DFT results

Calculations on N incorporated on the Te sublattice (N_Te) in rhombohedral bismuth(III) telluride (Wyckoff 6c, local environment 3 × Bi and 2 × Te, avg. neighbor distance 3.36 Å) with DD-RSH-CAM yield a minimum N–Bi interatomic distance in charge state -1 of 2.23 Å and a Δr(N) from the lattice site, q = -1 of 0.97 Å.